{"compound": "amorphous InGaZnO4 (cooled at 270 K/ps)", "system": "In atom (bonded to 5 O; 3.19 Å from the defect) at interstitial H (charge -1; as a hydroxyl; nearest metals Zn at 2.5 Å, In at 2.5 Å, In at 2.7 Å, Zn at 2.7 Å and Zn at 2.8 Å)", "method": "HSE06 on r2SCAN geometries", "remark": "such values missed their lab check, which had only other elements; a learned potential made the glass; the structure isn't a minimum in HSE06; it may ionize in a larger cell; metals trap two of the electrons, and in HSE06 such forms are almost never as stable as charge +1; includes a lasting rearrangement of the glass", "quadrupole coupling C_Q of ¹¹⁵In [MHz]": 307}